Computed values

## NbRuCo [P63/mmc, hexagonal]
RPA@r²SCAN results
E_form: -0.18 eV/atom

## Ti2HfMoSe8 [Cm, monoclinic]
HSE06 results
remark: doubtful: it includes the strain energy of another functional's geometry
E_form: -1.02 eV/atom

## Rb3NbSe3Te [Cmc21, orthorhombic], Cm order with 40% unlike pairs
HSE06 results
E_form: -1.16 eV/atom

## VSiC2 [P3m1, trigonal]
LDA results
remark: doubtful: it includes the strain energy of another functional's geometry
E_form: 0.07 eV/atom